compound	symmetry	case	theory	remark	result
ScAu4Zn2Al	R-3m, #166	neutral Au(Sc), 32-atom simulation cell	DFT (r2SCAN)	-	D(E) averaged from about 0.4 eV below to about 0.4 eV above EF 0.326 states/eV per atom
Nb3CN2(001) slab	Immm, #71	thickness t = 4.7 Å	DFT (r2SCAN)	doubtful	electron work function 3.55 eV
Sb4STe5	-	ultrathin sheet	DFT (PBEsol)	doubtful	CBM depth below vacuum 4.22 eV
Ti2Ta2Zn	Fmmm, #69	-	DFT (r2SCAN)	-	average volume per atom 16.9 Å³/atom
Mo4Se6TeS	P1	-	r²SCAN+SOC	-	D(E) averaged from about 0.4 eV below to about 0.4 eV above EF 0.252 states/eV per atom
FeNbF6	Fm-3m, #225	-	DFT (r2SCAN)	doubtful: the run may have ended in a false, metastable or unconverged electronic or spin state	D(E) averaged from about 0.4 eV below to about 0.4 eV above EF 0.568 states/eV per atom; spin polarisation of the electronic states near the Fermi level -100 %
Zr2WMoC4	P2/m	neutral W-on-Mo antisite, 32-atom cell, from the pure elements	DFT (PBEsol)	-	ΔEf 0.00 eV
Pt2Au	-	(0001) surface slab, approximately 14 Å thick, {111} in cubic notation, with nickel replacing the outermost platinum	r²SCAN+SOC	-	D(E) averaged from about 0.2 eV below to about 0.2 eV above EF 0.960 states/eV per atom; highest spin magnetic moment among all atomic sites 0.901 μB; largest orbital moment magnitude on any atom 0.056 μB